First-principles data

ZnSnTe2, two-dimensional crystal, +1.5% biaxial strain in its plane by PBEsol -> mean distance to the nearest neighbour 2.703 Å, height between the outermost atoms 4.949 Å, shortest distance from Sn to its first shell of neighbours 2.731 Å, longest distance from Sn to its first shell of neighbours 2.935 Å
NbSi2C3 (space group #156), on the lattice of TiSi2C3 by r2SCAN -> mean distance to the nearest neighbour 1.902 Å, mean distance from the Nb site to its 4 nearest neighbours 2.047 Å